DFT results

crystal & space group & case & method & remark & result \\
\hline
ScV$_2$ & #139 & (110) facet, slab thickness = 9.0 Å & MS1 & - & density of states N(E) averaged over approximately E$_F$ ± 0.2 eV 1.067 states/eV per atom \\
ordered Mg$_{0.25}$Cd$_{0.75}$Te & #8 & (010) facet, slab thickness = 11.5 Å & LDA & - & ionisation energy 5.57 eV \\
ordered Cd$_{0.8}$Zn$_{0.2}$Se$_{0.4}$Te$_{0.6}$ & #44 & (010) facet, slab thickness = 4.4 Å & HSE & - & surface energy γ 0.21 J m-2 \\
Cu$_8$P & #139 & - & BEEF-vdW & - & density of states N(E) averaged over approximately E$_F$ ± 0.4 eV 0.309 states/eV per atom \\
AsAuHLa & #156 & (11$\bar{2}$0) facet, slab thickness = 13.0 Å & v2-sregTM & - & ionisation energy 4.08 eV \\
CaIrZn$_2$ & #63 & - & HSEsol+SOC & - & density of states N(E) averaged over approximately E$_F$ ± 0.4 eV 0.378 states/eV per atom \\
Ag$_2$Co$_3$Cu$_2$ & #107 & (100) facet, slab thickness = 4.0 Å & EAM (force field) & - & surface energy γ 1.65 J m-2 \\
omega-phase Ti & - & - & HSE03 & - & density of states N(E) averaged over approximately E$_F$ ± 0.4 eV 0.755 states/eV per atom \\
C$_2$Hf$_4$N$_3$Zr & #107 & - & r²SCAN & - & unit cell dimension a 3.243 Å; cell length c 22.96 Å; ρ$_{calc}$ 11.98 g/cm^3; nearest-neighbor distance averaged over all atoms 2.250 Å; shortest nearest-neighbor distance 2.216 Å \\
KAuBr6 & P-1 & Ba substituting for K, 1 in 4 & MS-B86bl & doubtful: it includes the strain energy of another functional's geometry & substitution energy E$_{sub}$ -1.98 eV \\
Al$_4$Cu$_2$Fe & #166 & (0001) facet, slab thickness = 6.6 Å & WC & - & density of states N(E) averaged over approximately E$_F$ ± 0.2 eV 0.453 states/eV per atom; spin polarisation of the electronic states near the Fermi level 15.45 %; largest on-site spin moment 0.504 μB \\
RhCo & C2/m & (001) surface, 4.3 Å film & r²SCAN & doubtful: it includes the strain energy of another functional's geometry & surface energy γ 2.23 J m-2 \\
CaRh2GaSi & I4mm & Al substituting for Ga, 1 in 5 & SevenNet-0 (machine-learned potential) & - & substitution energy E$_{sub}$ -0.32 eV \\
Ba2InTe4 & P21/m & neutral Te-on-In antisite, 28-atom cell & r²SCAN & doubtful: the cells may differ in a second way, such as a distortion that only some of them made, so their differences needn't come from the stated change & density of states N(E) averaged over approximately E$_F$ ± 0.4 eV 0.115 states/eV per atom \\
S$_4$Ti$_5$ & #87 & point defect Se$_\text{S}$, substitution level 1/12 & SOGGA & doubtful: it includes the strain energy of another functional's geometry & substitution energy E$_{sub}$ 0.63 eV \\
O$_6$PtRa$_2$Sc & #225 & point defect Ir$_\text{Pt}$, substitution level 1/4 & GGA-PBEsol & - & largest on-site spin moment 0.992 μB \\
FeIr$_8$ & #139 & (100) facet, slab thickness = 8.1 Å & r²SCAN & doubtful & vacuum work function 4.88 eV \\
PtCu6 & R-3 & - & MACE-MPA-0 (machine-learned potential) & - & cell volume per atom 12.6 Å³/atom \\
Ta4Cr2C3 & P3m1 & - & r²SCAN & - & unit cell dimension a 3.043 Å; cell length c 14.00 Å \\
ordered PbS$_{0.25}$Se$_{0.75}$ & #44 & neutral point defect V$_\text{Se}$ (site 1 of 2), 32-atom supercell, elemental reference states & vdW-DF3-opt1 & doubtful: it includes the strain energy of another functional's geometry & energy of formation 2.23 eV \\
Cr3Si-type AlNb$_3$ & - & point defect As$_\text{Nb}$, substitution level 1/24 & AM05 & doubtful: it includes the strain energy of another functional's geometry & substitution energy E$_{sub}$ -0.64 eV \\
AlO$_3$Sc & - & (010) film, thickness: approx. 8 Å, indexing: ordered cell, substitution: Y for outermost Sc & SOGGA & - & CBM depth below vacuum 1.49 eV \\
AlIn2As3 & Cmc21 & - & HISS & - & harmonic average of the effective mass of holes over crystal directions 0.209 m0; ΔH$_{mix}$ relative to InAs (P63mc) and AlAs (P63mc) 0.313 meV per atom \\
La$_2$MgY & #119 & (100) facet, slab thickness = 12.3 Å & GGA-PBEsol & - & vacuum work function 3.01 eV \\
Pt2NiTe6 & P-31m & - & HSE & - & theoretical VBM–CBM gap 0.00 eV \\
Ir$_6$MnW & #187 & - & GGA-PBEsol & not the ground state & density of states N(E) averaged over approximately E$_F$ ± 0.4 eV 0.754 states/eV per atom; spin polarisation of the electronic states near the Fermi level 38.72 %; VRH shear modulus G 185.6 GPa; Hill Young's modulus E$_H$ 473.2 GPa; max. Γ phonon freq. (computed cell) 216.9 1/cm; largest on-site spin moment 2.575 μB \\
Pb$_7$STe$_6$ & #2 & point defect Na$_\text{Pb}$ (site 4 of 4), substitution level 1/14 & r²SCAN+SOC & doubtful: it includes the strain energy of another functional's geometry & substitution energy E$_{sub}$ -0.84 eV \\
ClCsHORb & #8 & (010) facet, slab thickness = 12.9 Å & WC & - & theoretical VBM–CBM gap 1.72 eV \\
NiSi$_2$ & - & (311) film, t ≈ 15 Å, outermost Si atoms replaced with Ge & r²SCAN & - & density of states N(E) averaged over approximately E$_F$ ± 0.2 eV 0.183 states/eV per atom \\
BaCaAu2As2 & P-3m1 & neutral Au vacancy, 24-atom cell, from the pure elements & rev-vdW-DF2 & doubtful: it includes the strain energy of another functional's geometry & energy of formation 0.80 eV \\
As$_5$BGa$_2$In$_2$ & #8 & (010) facet, slab thickness = 4.0 Å & HSE & - & nearest-neighbor distance averaged over all atoms 2.284 Å; vertical distance between the film's topmost and bottommost nuclei 3.486 Å; shortest nearest-neighbor distance 1.985 Å \\
ordered Zr$_{0.5}$Ti$_{0.5}$NbN$_2$ & #156 & - & PET-OMat-S (machine-learned potential) & - & cell volume per atom 10.9 Å³/atom \\